r2SCAN+rVV10 run on amorphous SiO2 with 4.1 OH per nm², etch step (*O)3Si(OH) + FNO(g) → (*O)3SiF + OH(NO)(g) (FNO replacing OH), at a site where one Si atom starts bonded to O at 1.59, O at 1.61, O at 1.64, O at 1.65 Å, 1.45 nm² cell (remark: one patch of a glass that a learned potential made; one site of one small amorphous model; the surface is metastable, as it has a lower form) finished: length of the newly formed Si-F bond in the product = 1.58 angstrom
r2SCAN+rVV10 run on amorphous Si3N4 with 4.3 F and 4.3 NH per nm², etch step (*N)2SiF2 + COF2(g) → (*N)SiF3 + *N(COF) (COF2 breaking the Si-N back bond; once the site has reacted with 1 HF), at the Si that starts bonded to F at 1.58, F at 1.58, N at 1.72 and N at 1.74 Å, whose 1.72 Å bond breaks, 1.16 nm² cell (remark: its edge-sharing tetrahedra may be unusually reactive; one patch of a glass that a learned potential made; one site of one small amorphous model; the surface is metastable, as it has a lower form) finished: length of the newly formed Si–F bond in the product = 1.58 angstrom, length of the newly formed N–C bond in the product = 1.37 angstrom
r2SCAN+rVV10 run on F-terminated Si(100)-(2×1), one F per dimer atom, etch step F(g) → F (on its neighbour Si), with the surface's Si-Si parted (the first reaction of F• near the Ge-Si back bond of (*Si)2GeF2; once the site has reacted with 1 F2; Ge in place of the reacting Si atom), 1.18 nm² cell finished: length of the newly formed Si-F bond in the product = 1.64 angstrom